Calculated properties

Compound	Symmetry	Theory	Theoretical band gap [eV]
SrSnO₂	R3m	DFT-PBE	1.92